Computed values

## gaseous PBr2⁺, singlet, cation of: phosphorus dibromide
ωB97X-D3(BJ) results
Hirshfeld charge on the P atom: 0.48 e
Hirshfeld charge on each Br atom: 0.26 e

## subsurface O_i in Al3Ti(110) (Al termination), O areal density 1.4 nm⁻², energetically preferred site between 2.15 and 5 Å deep
rev-vdW-DF2 results
vibrational frequency of O in the fixed host (lowest of three modes): 219 cm⁻¹
vibrational frequency of O in the fixed host (middle of three modes): 276 cm⁻¹
vibrational frequency of O in the fixed host (highest of three modes): 486 cm⁻¹

## Hf0.5Zr0.5O2 in the tetragonal P42/nmc structure with Al replacing 6.25% of the cations, charge-balanced by vacancies on 1.56% of the O sites, in-plane cell vectors of the polar phase's (111) plane scaled by -2% biaxial strain, own orientation of lowest energy, one special quasi-random Hf15Zr15Al2O63 cell
r2SCAN results
remark: not checked against measurements; the tetragonal cell is distorted, and is tetragonal only on average
mean optical permittivity: 4.70

## Al3Sc in Pm-3m, free-standing 0.71 nm thick (111) film, 3 atomic layers, with 3.5 N atoms/nm² adsorbed in an ordered layer on the top face
PBEsol on rescaled r²SCAN geometries results
density of states at the Fermi level (per atom of the conductor): 0.629 states/(eV atom)

## Nb-doped 2H-WSe2 (P63/mmc) with 2% of W sites substituted (3.2×10²⁰ cm⁻³), ordered uncharged dopants in a bulk layered crystal, r2SCAN+rVV10-optimized lattice of the undoped material, spin-orbit effects ignored
TASK on r²SCAN+rVV10 geometries results
remark: the same calculation in HSE06 missed its lab check
optical effective mass along c (undoped host with as many holes in rigid bands): 0.917 m_e
optical effective mass perpendicular to c (undoped host with as many holes in rigid bands): 0.777 m_e

## sinoite (disilicon dinitride oxide), Va_O–Va_O, charge -1, spin 1/2, about Cs symmetry, nucleus: O with 2 Si at 1.63 Å, 3.62 Å from the atom with the most spin
PBEsol on HSE06 geometries results
isotropic ¹⁷O hyperfine coupling a: -2.88 MHz
axial ¹⁷O hyperfine coupling b (A∥ = a + 2b): -0.58 MHz
quadrupole coupling eQVzz/h of ¹⁷O: -4.84 MHz
net spin on the atom (in its Voronoi cell): 0.006 electrons

## amorphous HfO2 with 6.7×10¹⁴ OH/cm², reaction [C2H5O]* + Hf(NMe2)4 → NMe2* + [C2H5O]Hf(NMe2)3 (Hf(NMe2)4 = tetrakis(dimethylamido)hafnium) at a full inhibitor layer of ethanol (bound by EtOH + OH* → C2H5O* + H2O; 5.9 per nm²), 1.19 nm² supercell
optB88-vdW//r²SCAN+rVV10 results
remark: not checked against measurements; one patch of a glass that a learned potential made
reaction energy (from the separated reactants to the adsorbed products): -0.54 eV
reaction energy (from the separated reactants to the separated products): 0.39 eV

## amorphous SiO2 with a surface Si-CH3 density of 4.1 nm⁻², etch step (*O)2Si(CH3)2 + HF(g) + HF(g) → (*O)2SiF(CH3) + CH4(g) + HF(g) (HF replacing CH3, with a second HF as the proton's relay), cleavage of the 1.85 Å bond of the Si initially coordinated by O at 1.64 and 1.65 Å and C at 1.84 and 1.85 Å, cell area 1.45 nm²
r²SCAN+rVV10 results
remark: may include the release of crowding strain; one patch of a glass that a learned potential made; one site of one small amorphous model
zero-point correction to the reaction energy (from the separated reactants to the separated products): 0.04 eV

## gaseous NbOF3, name: trifluorooxoniobium
ωB97X-D3(BJ) results
Hirshfeld charge on the Nb atom: 1.13 e
Hirshfeld charge on the O atom: -0.38 e
Hirshfeld charge on each F atom: -0.25 e

## rutile TiO2 with 2 Al_Ti and 1 V_O per 16-f.u. cell, (101) film with in-plane lattice fixed to MoO2, most favorable arrangement found, P1 symmetry, in the ideal rutile frame, one domain, fixed-cell response at 0 K
LDA results
remark: the same calculation in r2SCAN+rVV10 missed its lab check; the rutile cell can't hold a distortion that may lower it; for one orientation of the dopants; the cell is polar, so this may be a frozen ferroelectric's response; undoped rutile TiO2 comes out much too soft
mean static permittivity: 114
static permittivity normal to the film: 110
static permittivity along a: 95.8
static permittivity along b: 118
static permittivity along c: 130

## tetragonal (P42/nmc) Hf0.5Zr0.5O2 with Cd on 6.25% of the cation sites and compensating vacancies on 3.12% of the O sites, stress-free, one quasi-random Hf15Zr15Cd2O62 cell
LDA results
remark: not checked against measurements; the tetragonal cell is distorted, and is tetragonal only on average
shortest edge of the pseudocubic cell: 5.047 Å
middle edge of the pseudocubic cell: 5.052 Å
longest edge of the pseudocubic cell: 5.096 Å

## one Na atom on free-standing monolayer h-BN with a 21.8° tilt boundary of pentagons and heptagons, with N-N bonds, where it lands from above
r²SCAN+rVV10 results
remark: this method missed its lab check
height above the sheet's mid-plane: 3.41 Å

## the aqueous conversion of [Ni(C6H6O7)(H2O)3] (octahedral, triplet, ligand bound by 1 alcohol OH and 2 carboxyl O, protonated at carboxyl O and coordinated alcohol O) to [Ni(C6H6O7)(H2O)4] (octahedral, triplet, ligand bound by 1 alcohol OH and 1 carboxyl O, protonated at carboxyl O and coordinated alcohol O), balanced by liquid water; ligand, in any protonation state: citrate
r²SCAN-D4/SMD//B3LYP-D4 with no outer waters results
remark: not checked against measurements
standard Gibbs energy change at 25 °C: 15.9 kJ/mol

## (CH)_S defect in isolated 1L 1T-SnS2
r²SCAN+rVV10 results
remark: not checked against measurements
formation energy when neutral (from graphite, H2 gas and α-S): 3.41 eV

## W(110) (clean surface), reaction Mo(PhEt)2 → C16H19Mo* + H* (by C-H scission; Mo(PhEt)2 = bis(ethylbenzene)molybdenum) at a full inhibitor layer of bis(dimethylamino)dimethylsilane (bound by SiMe2(NMe2)2 → SiC4H12N* + C2H6N*; 1.3 per nm²), 1.48 nm² surface unit cell, gas-phase pressure of 10 Pa
transition-state theory on rev-vdW-DF2//r²SCAN+rVV10 results
remark: not checked against measurements; a structure isn't fully relaxed; the inhibitors move aside, over an unknown barrier; with estimated vibrations
log10 of the reaction probability per collision (250 °C): -10.9

## low-density amorphous InGaZnO4 (5.24 g/cm³), H on metal at an O vacancy holding one H (charge +1)
HSE06 on r²SCAN geometries results
remark: such values missed their lab check, which had only other elements; a learned potential made the glass; some sites aren't minima in HSE06; some sites include a lasting rearrangement of the glass
size of the quadrupole coupling C_Q of ²H (mean over the 7 sites where it's bonded to 1 Ga and 1 Zn): 0.084 MHz
size of the quadrupole coupling C_Q of ²H (mean over the 3 sites where it's bonded to 2 In): 0.059 MHz
size of the quadrupole coupling C_Q of ²H (mean over the 7 sites where it's bonded to 1 In and 1 Zn): 0.057 MHz

## Ta(CH3O) adsorbed on N-terminated ε-TaN(10-11)
optB88-vdW//rev-vdW-DF2 results
remark: the same calculation in rev-vdW-DF2 missed its lab check
formation energy (against Ta(s), CH4(g), H2O(g) and H2(g)): -0.20 eV

## polar orthorhombic (Pca21) ZrO2 with Al on 6.25% of the cation sites, Si on 3.12% of the cation sites and compensating vacancies on 1.56% of the O sites, stress-free, one quasi-random Zr29Al2SiO63 cell, single domain, axis 1 the long one and 3 along the polarization as counted from fluorite
PBEsol results
remark: not checked against measurements; the polar phase is strongly distorted
elastic constant C11: 292 GPa
elastic constant C22: 371 GPa
elastic constant C33: 383 GPa
elastic constant C23: 136 GPa
elastic constant C13: 100 GPa
elastic constant C12: 121 GPa

## Te-substituted Pca2₁ ZrO2, 3.12% of cation sites, cell and ions relaxed to zero stress, single Zr31TeO64 SQS cell
r²SCAN+rVV10 results
effective coordination number of Te: 4.6
mean bond length of Te: 2.064 Å
effective coordination number of Zr: 6.8
mean bond length of Zr: 2.148 Å
effective coordination number of O: 3.4
mean bond length of O: 2.145 Å

## amorphous Al2O3 with a surface fluorine density of 7.2 nm⁻², C atom (bonded to H and 2 O) of intact adsorbed HCOOH, at a coverage of 0.90/nm²
r²SCAN on r²SCAN+rVV10 geometries results
remark: one small patch, and a learned potential made the glass; the surface is metastable, as it has a lower form
Bader charge of C (ground state): 1.65 e

## CH3N(CH2)NH2 adsorbed on the Ir (111) facet
optB88-vdW//rev-vdW-DF2 results
remark: the same calculation in rev-vdW-DF2 missed its lab check
formation energy (against CH4(g), NH3(g) and H2(g)): 1.67 eV

## isolated Ar⁰–Ti⁰ atom pair, lowest-energy state found, μ > 0 for Ti(δ+) polarity
scalar-relativistic r²SCAN results
dipole moment (0.5 Å apart): 2.08 D
dipole moment (0.6 Å apart): -0.43 D
dipole moment (0.7 Å apart): 0.63 D
dipole moment (0.8 Å apart): 1.23 D
dipole moment (0.9 Å apart): 1.43 D
dipole moment (1 Å apart): 1.05 D

## bare Al(111) slab, Cl atom (in Cl2MoO; bonded to Mo, and to Al of the surface) of the adsorbed product of the step MoO2Cl2 → MoOCl2* + O*, at a coverage of 0.91/nm²
r²SCAN on r²SCAN+rVV10 geometries results
remark: the product may have lower forms
Bader charge of Cl (ground state): -0.75 e
Bader charge of Cl (with the core hole, counting its charge): -0.12 e
adsorbate's gain of Bader electrons with the core hole (which overstates the charge transfer): 0.58

## Mo3Al in Pm-3n, hydrogen trapped by the aluminum vacancy, H coordinated by 3 Mo
r2SCAN results
remark: rough, from a coarse k-mesh
relaxation volume: -4.6 Å³

## reaction CoHF2(g) + e⁻ → CoF2⁺(g) + H(g) + 2e⁻
r²SCAN-D4//ωB97X-D3(BJ) results
remark: not checked against measurements
thermochemical threshold energy at 0 K: 12.26 eV

## an isolated pair of neutral Rh and Ir atoms, lowest electronic state found, the interaction energy over the bare nuclei's repulsion
scalar-relativistic r²SCAN results
remark: not checked against measurements; lacks spin-orbit coupling, which matters here
screening function (1.1 Å apart): 0.00325
screening function (1.2 Å apart): 0.00214
screening function (1.3 Å apart): 0.00138
screening function (1.4 Å apart): 0.000874
screening function (1.5 Å apart): 0.000520
screening function (1.6 Å apart): 0.000282

## bare Ru(0001), full inhibitor layer of 1-hexyne (bound by BuCCH → C6H9* + ½ H2), 1.57 nm² cell, 6.3 molecules per nm²
rev-vdW-DF2//r²SCAN+rVV10 results
remark: r2SCAN+rVV10 missed its lab check on layers' densities and losses
mean reaction energy per molecule: -2.35 eV
reaction energy of putting back the most weakly held molecule: -1.75 eV

## one H2O molecule on free-standing graphene with a six-atom hole (one ring) whose 6 rim atoms are replaced by N
HSE06-D3(BJ) on r²SCAN+rVV10 geometries results
remark: r2SCAN+rVV10 missed its lab check on the few such cases measured; may not be converged; one such state, which may not be the lowest
energy relative to the free gas (dissociated and chemisorbed): 0.231 eV

## LuPdAl in P-62m
HSE06 results
remark: not checked against measurements; the lattice has imaginary phonons at 295 K in one or more functionals
ballistic conductance per area (across the (0001) plane): 0.737 ×10¹⁵ S/m²
ballistic conductance per area (across the (10-10) plane): 0.439 ×10¹⁵ S/m²
ballistic conductance per area (across the (11-20) plane): 0.446 ×10¹⁵ S/m²
ballistic conductance per area (across the (10-11) plane): 0.737 ×10¹⁵ S/m²
ballistic conductance per area (mean over all planes): 0.608 ×10¹⁵ S/m²

## β-Si3N4(0001) with 6.0 × 10¹⁴ NH2/cm² and 6.0 × 10¹⁴ NH/cm², etch step (*N)2(*NH)Si(OCH3) + HF(g) → (*N)2SiF(OCH3)···*NH2 (HF adding across the Si-N back bond (to *NH)), 1.50 nm² surface cell
HSE06-D3(BJ)//r²SCAN+rVV10 with a ωB97M-V cluster correction results
remark: r2SCAN+rVV10 missed its lab check on barriers
activation barrier (from the adsorbed state): 1.47 eV
transition-state energy (relative to the separated reactants): 0.75 eV
reverse barrier: 0.31 eV

## diamond cubic Si in Fd-3m, Ge on Si's site next to Zn on Si's site, charge +1, spin 3/2, about C3v symmetry, nucleus: Si with 3 Si at 2.35 to 2.36 Å and 1 Ge at 2.39 Å, 3.95 Å from the atom with the most spin, mean of 3 alike
HSE06 results
remark: the ground state is unsure; probably depends on the cell's size; sensitive to the k-mesh; the isotropic part lacks core polarization
principal ²⁹Si hyperfine value (smallest in size): 2.35 MHz
principal ²⁹Si hyperfine value (middle in size): 2.35 MHz
principal ²⁹Si hyperfine value (largest in size): -2.60 MHz

## amorphous mixed oxide of indium, gallium and zinc in the atomic proportions 3:1:1, In atom (neighbours O at 2.05, 2.12, 2.13, 2.15 and 2.35 Å; nearest metal In at 3.10 Å; 2.44 Å from the defect) at interstitial H (charge +1; as a hydroxyl; nearest metals In at 2.4 Å, In at 2.8 Å, Zn at 2.8 Å, In at 2.8 Å and In at 2.9 Å)
r2SCAN results
remark: not checked against measurements; a learned potential made the glass; without the cell's charged background, about 0.2 eV higher per unit of positive charge; with the core hole its sign may differ
initial-state In 1s binding-energy shift (relative to its element's mean in the defect-free film): 0.36 eV
initial-state In 1s binding-energy shift (relative to the same atom without the defect): 0.54 eV